Compound & Space group & Case & Method & Remark & Result \\
\hline
PbSn$_3$Si & R3m & at the lattice parameters of Sn$_3$GeSi & r2SCAN meta-GGA & - & nearest-neighbor distance averaged over all atoms 2.627 Å; ⟨d$_{NN}$⟩ (Pb site, 4-fold coordination) 2.726 Å \\
CdNbAu2 & P4/mmm & - & r²SCAN+rVV10 & - & average volume per atom 17.8 Å^3/atom \\
NiPt2Ag3Bi6 & R-3 & - & r²SCAN+rVV10 & - & D(E) averaged from about 0.4 eV below to about 0.4 eV above E$_F$ 0.354 states/eV per atom; PtAgBi$_2$–NiAgBi$_2$ mixing energy (P$\bar{3}$m1 endmembers as reference) 1.273 meV/atom \\
Ru3RhAl4 & Pmmm & - & GGA-PBEsol & without LO-TO splitting & ω$_{max}$(Γ) 359 cm^-1 \\